Q: What does DFT (LDA) give for polar orthorhombic (Pca21) ZrO2 with Gd on 6.25% of the cation sites and Nb on 6.25% of the cation sites (stress-free, one quasi-random Zr28Gd2Nb2O64 cell, uniform polarization reversal through the tetragonal structure) (remark: the same calculation in r2SCAN+rVV10 missed its lab check; real films switch at far lower fields)?
A: The homogeneous-switching coercive field from the path's steepest slope, forward is 8.6 MV/cm and the Ec,int from the path's maximum slope, backward direction is 9.3 MV/cm.

Task: estimate the DFT-r2SCAN result for wurtzite AlN with Zr on 18.8% of the cation sites and compensating vacancies on 6.25% of the cation sites (stress-free, one quasi-random Al36Zr9N48 cell, uniform polarization reversal through the layered hexagonal structure) (remark: the same calculation in r2SCAN+rVV10 missed its lab check; real films switch at far lower fields).
Answer: homogeneous-switching coercive field from the path's steepest slope, forward 18.6 MV/cm and Ec,int from the path's maximum slope, backward direction 17.7 MV/cm

Task: estimate the DFT-PBEsol result for polar orthorhombic (Pca21) HfO2 with Sr on 3.12% of the cation sites and compensating vacancies on 1.56% of the O sites ((001) layer under equibiaxial strain of 0%, one Hf31SrO63 special quasi-random cell, domain-wall-free switching through Pbcm with oxygen displaced across the cation layers) (remark: the same calculation in r2SCAN+rVV10 missed its lab check; real films switch at far lower fields).
Answer: homogeneous-switching coercive field from the path's steepest slope, forward 19.6 MV/cm and Ec,int from the path's maximum slope, backward direction 18.8 MV/cm

Q: What does r2SCAN+rVV10 give for polar orthorhombic (Pca21) HfO2 with Sc on 12.5% of the cation sites and compensating vacancies on 3.12% of the O sites (σ = 0, one Hf28Sc4O62 SQS supercell, coherent polarization reversal with polar/spacer layer exchange) (remark: this method missed its lab check; real films switch at far lower fields)?
A: The homogeneous-switching coercive field from the path's steepest slope, forward is 11.8 MV/cm and the Ec,int from the path's maximum slope, backward direction is 12.4 MV/cm.

Task: estimate the r2SCAN+rVV10 result for Pca2₁ ZrO2 with Al on 6.25% and Ta on 6.25% of the cation sites (0 GPa, one Zr28Al2Ta2O64 quasirandom supercell, spatially uniform +P to −P switching, tetragonal pathway) (remark: this method missed its lab check; real films switch at far lower fields).
Answer: homogeneous-switching coercive field from the path's steepest slope, forward 6.7 MV/cm and Ec,int from the path's maximum slope, backward direction 8.4 MV/cm

Task: estimate the r2SCAN+rVV10 result for wurtzite-type AlN with gadolinium substituted on 41.7% of the cation sites (fully relaxed, one Al28Gd20N48 SQS, uniform switching through the layered hexagonal (P6_3/mmc) structure) (remark: this method missed its lab check; real films switch at far lower fields).
Answer: homogeneous-switching coercive field from the path's steepest slope, forward 20.0 MV/cm and Ec,int from the path's maximum slope, backward direction 22.6 MV/cm

Q: What does DFT-PBEsol give for Pca21-phase Hf0.5Zr0.5O2 doped with 3.12% Ga and 3.12% Sc (cation-site basis) and containing 1.56% compensating O vacancies (O-site basis) (0 GPa, one Hf15Zr15GaScO63 quasirandom supercell, spatially uniform +P to −P switching, tetragonal pathway) (remark: the same calculation in r2SCAN+rVV10 missed its lab check; real films switch at far lower fields)?
A: The homogeneous-switching coercive field from the path's steepest slope, forward is 10.5 MV/cm and the Ec,int from the path's maximum slope, backward direction is 6.8 MV/cm.

Task: estimate the DFT-PBEsol result for polar orthorhombic (Pca21) HfO2 with Ce on 6.25% of the cation sites ((111) film at +3% biaxial strain, one quasi-random Hf30Ce2O64 cell, uniform polarization reversal with oxygen crossing the cation planes, through Pbcm) (remark: the same calculation in r2SCAN+rVV10 missed its lab check; real films switch at far lower fields).
Answer: homogeneous-switching coercive field from the path's steepest slope, forward 18.8 MV/cm and Ec,int from the path's maximum slope, backward direction 18.6 MV/cm

Task: estimate the r2SCAN+rVV10 result for o-Hf0.75Zr0.25O2 (Pca2₁, polar) with 4.69% of O sites vacant and uncompensated (0 GPa, one Hf24Zr8O61 quasirandom supercell, spatially uniform +P to −P switching, tetragonal pathway) (remark: this method missed its lab check; real films switch at far lower fields).
Answer: homogeneous-switching coercive field from the path's steepest slope, forward 13.5 MV/cm and Ec,int from the path's maximum slope, backward direction 14.1 MV/cm

Q: What does DFT-r2SCAN give for polar orthorhombic (Pca21) HfO2 with Ca on 6.25% of the cation sites and Mo on 6.25% of the cation sites (stress-free, one quasi-random Hf28Ca2Mo2O64 cell, uniform polarization reversal with the polar and spacer layers swapping roles) (remark: the same calculation in r2SCAN+rVV10 missed its lab check; another path to the same state is lower; real films switch at far lower fields)?
A: The homogeneous-switching coercive field from the path's steepest slope, forward is 15.4 MV/cm and the Ec,int from the path's maximum slope, backward direction is 13.1 MV/cm.

Task: estimate the DFT (LDA) result for wurtzite AlN alloyed with B at 8.33% of cation sites, where B-containing and B-free basal cation planes alternate (Al44B4N48 cell at zero stress, uniform ferroelectric switching through the h-BN-like structure) (remark: the same calculation in r2SCAN+rVV10 missed its lab check; real films switch at far lower fields).
Answer: homogeneous-switching coercive field from the path's steepest slope, forward 30.9 MV/cm and Ec,int from the path's maximum slope, backward direction 30.9 MV/cm

Task: estimate the r2SCAN+rVV10 result for Pca2₁ Hf0.5Zr0.5O2 with Gd on 3.12% and Ta on 3.12% of the cation sites (σ = 0, one Hf15Zr15GdTaO64 SQS supercell, coherent polarization reversal with polar/spacer layer exchange) (remark: this method missed its lab check; another path to the same state is lower; real films switch at far lower fields).
Answer: homogeneous-switching coercive field from the path's steepest slope, forward 14.6 MV/cm and Ec,int from the path's maximum slope, backward direction 15.4 MV/cm